Calculations on N on O's site in HfSiO4 (space group I41/amd) (charge 0, spin 1/2, about Cs symmetry, nucleus: N with 1 Si at 1.71 Å and 2 Hf at 2.16 to 2.27 Å, part of the defect and with the most spin) with r2SCAN on HSE06 geometries yield an e²Qq/h (¹⁴N) of 5.96 MHz and an atomic spin population (Voronoi partitioning) of 0.847 electrons.

Calculations on the gas-phase ligand exchange Ru(EtCp)2 + AlH3 → RuH(EtCp) + AlH2(EtCp) with PBE0-D3(BJ)//ωB97X-D3(BJ) (remark: not checked against measurements) yield a TS enthalpy at 298 K relative to separated reactants (singlet pathway, step 1 of 2) of 54.4 kJ/mol.

With rev-vdW-DF2//r2SCAN+rVV10, we obtain for Si(110), with one H on each top Si atom, after adsorbing 3.2 HCl per nm² (1.25 nm² cell) (remark: a rebuilt layer, which a real surface needn't reach; r2SCAN+rVV10 missed its lab check on level shifts) a shift of the vacuum level from the unmodified surface, relative to the potential deep in the slab of 0.45 eV.

Calculations on the reaction Pt(CH3)2(Cp)* → Pt(CH3)(Cp)* + CH3* on Si-terminated PtSi(011) (axes b < a < c) with harmonic transition-state theory on optB88-vdW//rev-vdW-DF2 (remark: the same calculation in rev-vdW-DF2 missed its lab check on barriers; the surface itself rearranges; the barrier may be far too high, as the path may not begin at the reactant's lowest pose) yield a log10 of the reverse reaction rate per site in s⁻¹ at unit coverages and 300 °C of -3.4.

With harmonic transition-state theory on RPBE//rev-vdW-DF2, we obtain for the elementary step CCHCHCHO* + * → CCHCHCO* + H* on W(110) a lg(k_fwd/s⁻¹) at 200 °C of 10.4, a lg(k_fwd/s⁻¹) at 300 °C of 10.8, a lg(k_fwd/s⁻¹) at 400 °C of 11.2 and a log10 of the reverse reaction rate per site in s⁻¹ at unit coverages and 300 °C of 4.2.

With CCSD(T)//ωB97X-D3(BJ), we obtain for the gas-phase ion-pair formation e⁻ + Te2 → Te⁺ + Te⁻ + e⁻ (parent molecule: ditellurium) (remark: not checked against measurements) a thermochemical threshold Eth(0 K) of 9.23 eV.

With rev-vdW-DF2//r2SCAN+rVV10, we obtain for Mn(MeCp)(CO)3 adsorbed on hydroxylated α-Al2O3(0001), with 15.3 bridging OH per nm² (coverage 0.73 × 10¹⁴ cm⁻², molecular state) (remark: not checked against measurements) an adsorption energy E_ads (negative = exothermic) of -0.75 eV.

With HISS, we obtain for a Si dangling-bond defect (one Ge, one O and one Si neighbor) after Cl addition near the boundary between HfO2/SiO2 and Si0.5Ge0.5(001) strained to the Si lattice parameter (0.6 Å into the Si0.5Ge0.5 from interface 1, its upper (001) face against SiO2) (remark: one site in one model; shallow levels aren't counted; a lower structure may be missing) a charge state stable throughout the band gap of Si0.5Ge0.5 of 0.00 e.

Calculations on the Si–N scission reaction between F⁻ and a water-solvated silicon nitride cluster (Si(OH)3-NH2) (plus 3 explicit H2O, etchant conc. 1 M, proceeding associatively) with ωB97M-V/SMD//B3LYP-D4 (remark: this method missed its lab check) yield a Gibbs free energy change for forming the third intermediate (adduct) from the isolated reactants at 25 °C of 8.9 kJ/mol, a ΔG(isolated reactants → Si–N cleavage TS4) at 25 °C of 15.5 kJ/mol and a Gibbs free energy of the product complex relative to the separated reactants at 25 °C of -18.5 kJ/mol.

With rev-vdW-DF2, we obtain for Si2Cl6* → 2 SiCl3* on the Si-terminated TiSi(210) surface (b < c < a) (remark: not checked against measurements) a reaction energy for separately adsorbed reactants and products of -2.28 eV.

Calculations on CuHf4Si4 (space group C2/m) (relaxed using the r2SCAN functional, b the shortest axis and a the longest) with HSE06 + Boltzmann transport with a constant relaxation time (remark: the same calculation in r2SCAN missed its lab check on Hall coefficients for a constant mean free path) yield a low-field ordinary Hall constant at 295 K, averaged over field directions (positive if hole-like) of 8.15 ×10⁻¹⁰ m³/C.

With r2SCAN+rVV10//rev-vdW-DF2, we obtain for the reaction Rh(C2H4)Cl2* → RhCl2* + C2H4* on Rh(111) (remark: this method puts whole depositions too far uphill; the slab's lower magnetic state isn't used) a reaction energy for separately adsorbed reactants and products of -0.09 eV.

With harmonic transition-state theory on r2SCAN+rVV10//rev-vdW-DF2, we obtain for dissociation of adsorbed N2 into 2 adsorbed N atoms on Al/Rh-terminated RhAl(110) (remark: the same calculation in rev-vdW-DF2 missed its lab check on barriers; a much lower path may exist) a lg(k_fwd/s⁻¹) at 200 °C of -22.8, a lg(k_fwd/s⁻¹) at 300 °C of -16.8, a lg(k_fwd/s⁻¹) at 400 °C of -12.6, a log10 of the reverse reaction rate per site in s⁻¹ at unit coverages and 300 °C of -11.4 and a log10 of the reactive uptake coefficient per gas-surface collision at T = 300 °C of -26.8.

Calculations on wurtzite Ga0.75Sc0.25N with Y on 16.7% of the cation sites (stress-free, one quasi-random Ga28Sc12Y8N48 cell) with r2SCAN+rVV10 (remark: not checked against measurements) yield a lattice constant a of 3.392 Å and a lattice parameter c of 5.195 Å.

Calculations on an In atom (bonded to 6 O at 2.09 to 2.52 Å) in indium zinc oxide (amorphous, 1 In per 1 Zn) (pristine structure from quench run 2) with r2SCAN (remark: such values missed their lab check, which had only other elements; a learned potential made the glass) yield a ¹¹⁵In nuclear quadrupole coupling constant (C_Q) of -224 MHz and an asymmetry parameter of the nuclear quadrupole interaction of 0.20.

Calculations on the gas-phase dissociative ionization e⁻ + CrI3 → CrI2⁺ (rearranged) + I + 2 e⁻ with CCSD(T)//ωB97X-D3(BJ) (remark: not checked against measurements; some of this molecule's thresholds have a large triples correction; includes a large, rough spin-orbit shift) yield a thermochemical threshold Eth(0 K) of 10.62 eV.